## tin monoarsenide (space group P6₃/mmc), (101̄0) surface, d_slab = 6.9 Å
r2SCAN+D3(BJ) results
surface energy: 0.69 J/m2

## BiPd₄As₃ (space group Imm2), (010) surface, d_slab = 6.0 Å
PET-MAD-S 1.6 (machine-learned potential) results
surface energy: 1.05 J/m2